{"compound": "Cr₂Fe₂KSe₅", "space_group": "R3m", "method": "r2SCAN meta-GGA", "enthalpy of formation [eV/atom]": -0.68}
{"compound": "KMn5O10", "space_group": "P21/c", "method": "r²SCAN+U", "enthalpy of formation [eV/atom]": -1.90}
{"compound": "Ta₅USi₃", "space_group": "Fmmm", "method": "DFT (PBE)", "enthalpy of formation [eV/atom]": -0.43}
{"compound": "Re₂TaSiN₂", "space_group": "P-3m1", "method": "r2SCAN meta-GGA", "enthalpy of formation [eV/atom]": -0.58}
{"compound": "Th7Al3", "space_group": "P63mc", "system": "no spin", "method": "r2SCAN meta-GGA", "enthalpy of formation [eV/atom]": -0.11}
{"compound": "BiCaCs", "space_group": "P-62m", "method": "r²SCAN+rVV10", "enthalpy of formation [eV/atom]": -0.69}
{"compound": "Co2NiPt", "space_group": "Imma", "method": "r2SCAN meta-GGA", "enthalpy of formation [eV/atom]": -0.03}
{"compound": "ZnOsS3", "space_group": "Pmc21", "method": "r2SCAN meta-GGA", "enthalpy of formation [eV/atom]": -0.39}
{"compound": "TiCrNaO₄", "space_group": "P2₁/m", "method": "r2SCAN meta-GGA", "enthalpy of formation [eV/atom]": -2.73}
{"compound": "Mn₂YSrO₆", "space_group": "Pmc2₁", "method": "r2SCAN meta-GGA", "enthalpy of formation [eV/atom]": -2.83}
{"compound": "V₇O₈", "space_group": "I-42m", "method": "r²SCAN+U", "enthalpy of formation [eV/atom]": -2.24}
{"compound": "PbBa₂Cl₆", "space_group": "P-62m", "method": "r²SCAN+rVV10", "enthalpy of formation [eV/atom]": -2.50}
{"compound": "In2ZrF6", "space_group": "P-3m1", "method": "DFT (PBE)", "enthalpy of formation [eV/atom]": -2.85}
{"compound": "FeYO₃", "space_group": "Pnma", "method": "r²SCAN+rVV10", "enthalpy of formation [eV/atom]": -2.83}
{"compound": "K2SrCdSb2", "space_group": "Pmc21", "method": "r²SCAN+rVV10", "enthalpy of formation [eV/atom]": -0.78}
{"compound": "SnEuLi₂", "space_group": "Fm-3m", "method": "r2SCAN meta-GGA", "enthalpy of formation [eV/atom]": -0.56}
{"compound": "Ti2FeCu3Ga2", "space_group": "Pn-3m", "method": "r2SCAN meta-GGA", "enthalpy of formation [eV/atom]": -0.26}
{"compound": "Ta₂HfO₇", "space_group": "Ima2", "method": "DFT (PBE)", "enthalpy of formation [eV/atom]": -2.99}
{"compound": "AlBaF₅", "space_group": "C2/c", "method": "r2SCAN meta-GGA", "enthalpy of formation [eV/atom]": -4.03}
{"compound": "CdTlF₃", "space_group": "P3m1", "method": "r2SCAN meta-GGA", "enthalpy of formation [eV/atom]": -2.18}
{"compound": "AlInO₃", "space_group": "P6₃/mmc", "method": "r2SCAN meta-GGA", "enthalpy of formation [eV/atom]": -2.55}
{"compound": "MgNa₂SiS₄", "space_group": "Pc", "method": "r²SCAN+rVV10", "enthalpy of formation [eV/atom]": -1.28}
{"compound": "FeO", "space_group": "C2/c", "experimental value": "FeO (Fm-3m): formation enthalpy = -272 kJ/mol", "method": "B3LYP", "enthalpy of formation [eV/atom]": -1.53}
{"compound": "FeLi₅N₂", "space_group": "P6/mmm", "method": "r2SCAN meta-GGA", "enthalpy of formation [eV/atom]": -0.41}
{"compound": "AuK₂Sb", "space_group": "Cmcm", "method": "DFT (PBE)", "enthalpy of formation [eV/atom]": -0.52}
{"compound": "Cd₃K₂Te₄", "space_group": "Ibam", "method": "r²SCAN+rVV10", "enthalpy of formation [eV/atom]": -0.79}
{"compound": "Fe₂Ca₂O₅", "space_group": "Pmn2₁", "experimental value": "Fe2Ca2O5 (Pnma): formation enthalpy = -511.3 kcal/mol (298 K)", "method": "r²SCAN+U", "enthalpy of formation [eV/atom]": -2.31}
{"compound": "ZrBaO₃", "space_group": "P6₃/mmc", "experimental value": "ZrBaO3 (Pm-3m): formation enthalpy = -1779.5 kJ/mol (298 K)", "method": "r2SCAN meta-GGA", "enthalpy of formation [eV/atom]": -3.45}
{"compound": "LiF", "space_group": "Amm2", "experimental value": "LiF (rock salt, Fm-3m): formation enthalpy = -3.17 eV/atom", "method": "r2SCAN meta-GGA", "enthalpy of formation [eV/atom]": -3.12}
{"compound": "YMgFeCo", "space_group": "Pmma", "method": "r2SCAN meta-GGA", "enthalpy of formation [eV/atom]": -0.09}
{"compound": "TlAuNa", "space_group": "Cmcm", "method": "PBE0", "enthalpy of formation [eV/atom]": -0.22}
{"compound": "ordered BiTeBr₀.₅Cl₀.₅", "space_group": "Pm", "method": "r²SCAN+D3", "enthalpy of formation [eV/atom]": -0.63}